First-principles data

Crystal & Symmetry & Case & Functional & Remark & Result \\
\hline
orthorhombic FeCoPdNi & No. 47 & -1% uniaxial strain along [100] & PBE & - & average DOS within approximately ±0.2 eV of the Fermi level 0.660 states/eV per atom; spin polarization around the Fermi energy -57.19 %; maximum spin magnetic moment on a single atom 2.886 μ_B \\
zincblende GaBi & No. 216 & - & r2SCAN & - & average DOS within approximately ±0.2 eV of the Fermi level 0.060 states/eV per atom \\
tetragonal Zr2Fe4SnC & No. 123 & - & WC & doubtful & average DOS within approximately ±0.2 eV of the Fermi level 0.288 states/eV per atom \\
rhombohedral V5C2N3 & No. 166 & at 8 GPa & LDA & - & average DOS within approximately ±0.2 eV of the Fermi level 0.595 states/eV per atom \\
orthorhombic Cd2SeTe & No. 38 & - & PBEsol & - & average DOS within approximately ±0.2 eV of the Fermi level 0.187 states/eV per atom; average electron speed at the Fermi level 4.000 10⁵ m/s \\
tetragonal PbZnSSe & No. 123 & - & PBE & - & average DOS within approximately ±0.2 eV of the Fermi level 0.213 states/eV per atom; average electron speed at the Fermi level 7.187 10⁵ m/s \\
Co3RhAl4 & Im-3m & -2.25% biaxial strain in the (110) plane & PBEsol & - & average DOS within approximately ±0.2 eV of the Fermi level 0.391 states/eV per atom \\
TiSnSe4 & P-3m1 & +1.5% biaxial strain in the (0001) plane & SCAN & - & average DOS within approximately ±0.2 eV of the Fermi level 0.125 states/eV per atom \\
orthorhombic Ni2GeSi & No. 26 & +4.5% shear strain between [010] and [001] & PBE & - & average DOS within approximately ±0.2 eV of the Fermi level 0.308 states/eV per atom; strain energy 9.403 meV per atom; shearing stress 5.131 GPa \\
hexagonal SbIn2Bi3 & No. 187 & - & r2SCAN+D3(BJ) & doubtful & average DOS within approximately ±0.2 eV of the Fermi level 0.561 states/eV per atom \\
cubic KNaVF6 & No. 216 & - & PBE & - & average DOS within approximately ±0.2 eV of the Fermi level 0.829 states/eV per atom; spin polarization around the Fermi energy 100 %; maximum spin magnetic moment on a single atom 1.049 μ_B \\
rhombohedral Mo2N & No. 166 & +3.38% shear strain between [0001] and [1-100] & r2SCAN & - & average DOS within approximately ±0.2 eV of the Fermi level 0.527 states/eV per atom; average electron speed at the Fermi level 4.205 10⁵ m/s \\